- GaPt$_{6}$Nb (P4/mmm): r2SCAN density 18.04 g/cm³, energy above competing phases 4 meV/atom, cohesive energy 6.00 eV/atom, states at Fermi level 0.21 per eV per atom
- Y$_{2}$SiTe (R$\bar{3}$m): r2SCAN density 5.02 g/cm³, energy above competing phases 10 meV/atom, cohesive energy 5.10 eV/atom, states at Fermi level 0.11 per eV per atom